Q: What does r2SCAN meta-GGA give for the (10-12) face of Zr5Sb3N (space group P6_3/mcm, no. 193)?
A: The work function is 3.58 eV.

Q: What does r²SCAN+rVV10 give for the (0001) face of Zr2PS2 (space group R-3m, no. 166)?
A: The work function is 5.59 eV.

Q: What does r2SCAN meta-GGA give for the (10-10) surface of LiHg3 (space group P63/mmc)?
A: The work function is 3.82 eV.

Q: What does r²SCAN+rVV10 give for the (001) face of LaZrRh (space group I4/mmm, no. 139)?
A: The work function is 2.48 eV.

Q: What does r2SCAN meta-GGA give for the (112) face of V3Mn4Al (space group Pmmm, no. 47)?
A: The work function is 4.54 eV.

Task: estimate the r2SCAN meta-GGA result for the (210) surface of NiRhGe (space group Pnma) (no spin).
Answer: work function 4.91 eV

Q: What does r2SCAN meta-GGA give for the (01-18) face of Cd7Pb2 (space group R-3m, no. 166)?
A: The work function is 4.04 eV.

Q: What does r2SCAN meta-GGA give for the (10-1) face of CoSbSe (space group P2/m, no. 10)?
A: The work function is 4.67 eV.

Q: What does r2SCAN meta-GGA give for the (210) surface of antiperovskite Sr3PbO (space group Pm-3m)?
A: The work function is 2.67 eV.

Task: estimate the r2SCAN meta-GGA result for the (011) surface of Y6CoTe2 (space group Amm2).
Answer: work function 2.96 eV

Task: estimate the r2SCAN meta-GGA result for the (10-10) face of SrPd3Zn2 (space group P6/mmm, no. 191).
Answer: work function 2.73 eV

Q: What does DFT-LDA give for the (10-11) face of ScWSi (space group P-62m, no. 189)?
A: The work function is 4.19 eV.

Q: What does r2SCAN meta-GGA give for the (110) face of Co2FeSi (space group Fm-3m, no. 225)?
A: The work function is 4.87 eV.

Q: What does r2SCAN meta-GGA give for the (210) surface of Zr5Se4 (space group I4/m)?
A: The work function is 3.32 eV.

Q: What does r2SCAN meta-GGA give for the (21-30) surface of Zr5Pb3Si (space group P63/mcm)?
A: The work function is 4.06 eV.

Task: estimate the GGA-PBEsol result for the (010) face of NdMg5Ni (space group Cmcm, no. 63) (ISPIN = 1).
Answer: work function 3.27 eV

Q: What does r2SCAN meta-GGA give for the (0001) surface of Y3Mg2Pd3 (space group P63/mcm)?
A: The work function is 3.41 eV.

Task: estimate the r2SCAN meta-GGA result for the (112) face of LuPt2Si2 (space group I4/mmm, no. 139).
Answer: work function 4.53 eV

Task: estimate the r²SCAN+rVV10 result for the (11-22) face of Zr5Pb3 (space group P6_3/mcm, no. 193).
Answer: work function 3.86 eV

Task: estimate the r2SCAN meta-GGA result for the (111) surface of B2 YRh (space group Pm-3m).
Answer: work function 3.28 eV

Q: What does r2SCAN meta-GGA give for the (110) face of GdRhTe (space group F-43m, no. 216)?
A: The work function is 3.22 eV.

Q: What does r2SCAN meta-GGA give for the (101) surface of Ta4GaSi (space group P4/mcc)?
A: The work function is 3.99 eV.

Task: estimate the r2SCAN meta-GGA result for the (01-12) face of Li3YPt2 (space group P-3m1, no. 164).
Answer: work function 3.43 eV

Q: What does r2SCAN meta-GGA give for the (01-15) face of CrB2 (chromium diboride) (space group R-3m, no. 166)?
A: The work function is 4.69 eV.
As measured, CrB2 (P6/mmm) has a work function of 3.2 eV (298 K).

Task: estimate the r2SCAN meta-GGA result for the (111) face of β-tungsten.
Answer: work function 4.34 eV
Measurements on W (Im-3m) find a work function of 4.3 eV (single crystal, (111) face, thermionic emission).

Task: estimate the r2SCAN meta-GGA result for the (110) face of V2WOs (space group Fm-3m, no. 225).
Answer: work function 4.85 eV

Task: estimate the r²SCAN+rVV10 result for the (11-20) face of Lu2In (space group P6_3/mmc, no. 194).
Answer: work function 3.57 eV

Task: estimate the r2SCAN meta-GGA result for the (01-12) face of Ti5Hg2C3 (space group R-3m, no. 166).
Answer: work function 4.02 eV

Q: What does r²SCAN+rVV10 give for the (110) face of Ta4BTe8 (space group Pbam, no. 55)?
A: The work function is 5.12 eV.

Task: estimate the r2SCAN meta-GGA result for the (10-11) face of LiMgPt2Al2 (space group P-3m1, no. 164).
Answer: work function 3.68 eV

Q: What does r2SCAN meta-GGA give for the (201) face of FeNi5Al2 (space group Pbam, no. 55)?
A: The work function is 4.85 eV.

Q: What does r2SCAN meta-GGA give for the (10-12) face of TbAl2Si2 (space group P-3m1, no. 164)?
A: The work function is 4.28 eV.